Simulation summary

Task: estimate the r2SCAN+rVV10 result for S/Rh(100) (single adatom) (remark: not checked against measurements; the program warned about an electronic state).
Answer: adsorption energy referenced to the isolated gas-phase atom (negative if bound) -6.383 eV

Q: What does DFT-PBEsol give for one Al atom adsorbed on the Ru(0001) slab with an applied equibiaxial tensile strain of 1.5% (remark: the same calculation in r2SCAN+rVV10 missed its lab check on metal adatoms)?
A: The adsorption energy referenced to the isolated gas-phase atom (negative if bound) is -4.634 eV.

Task: estimate the DFT-PBEsol result for one Pt atom adsorbed on the Al(111) slab with an applied equibiaxial tensile strain of 1.5% (remark: the same calculation in r2SCAN+rVV10 missed its lab check on metal adatoms; the adatom is metastable, as it's lower once it enters or rearranges the surface).
Answer: adsorption energy referenced to the isolated gas-phase atom (negative if bound) -6.820 eV

Task: estimate the RPBE result for a single Ga adatom on Pt(111) (remark: the same calculation in r2SCAN+rVV10 missed its lab check on metal adatoms).
Answer: adsorption energy referenced to the isolated gas-phase atom (negative if bound) -3.585 eV

Task: estimate the RPBE result for Fe/Pd(111) (single adatom) (remark: the same calculation in r2SCAN+rVV10 missed its lab check on metal adatoms; the slab's magnetism may be an artefact).
Answer: adsorption energy referenced to the isolated gas-phase atom (negative if bound) -3.506 eV

Task: estimate the RPBE result for N/Mo(211) (single adatom) (remark: not checked against measurements).
Answer: adsorption energy referenced to the isolated gas-phase atom (negative if bound) -6.222 eV

Q: What does rev-vdW-DF2 give for an isolated P adatom on the bare RuAl(110) surface (remark: not checked against measurements)?
A: The adsorption energy referenced to the isolated gas-phase atom (negative if bound) is -5.444 eV.

Task: estimate the r2SCAN+rVV10 result for a lone Co adatom on the Si-alloyed Ta(110) surface, with Si in 25% of top-layer sites (remark: this method missed its lab check on metal adatoms; the adatom is metastable, as it's lower once it enters or rearranges the surface; probably depends on the cell's size; the added element's arrangement is assumed).
Answer: adsorption energy referenced to the isolated gas-phase atom (negative if bound) -4.889 eV

Q: What does r2SCAN+rVV10 give for one Al adatom on the W(110) surface biaxially compressed by 1.5% (remark: this method missed its lab check on metal adatoms)?
A: The adsorption energy referenced to the isolated gas-phase atom (negative if bound) is -4.264 eV.

Task: estimate the DFT-PBEsol result for a single Sb adatom on Si(111), with one F on each top Si atom (remark: not checked against measurements; the adatom is metastable, as it's lower once it enters or rearranges the surface; an idealized termination).
Answer: adsorption energy referenced to the isolated gas-phase atom (negative if bound) -0.038 eV

Task: estimate the DFT-PBEsol result for Cr/Ag(100) (single adatom) (remark: the same calculation in r2SCAN+rVV10 missed its lab check on metal adatoms).
Answer: adsorption energy referenced to the isolated gas-phase atom (negative if bound) -2.305 eV

Task: estimate the HSE06+D3(BJ)//r2SCAN+rVV10 result for a single Al atom adsorbed on monolayer 1T-PtSe$_2$ (remark: the same calculation in r2SCAN+rVV10 missed its lab check on metal adatoms; may depend on the cell and k-mesh).
Answer: adsorption energy referenced to the isolated gas-phase atom (negative if bound) -1.943 eV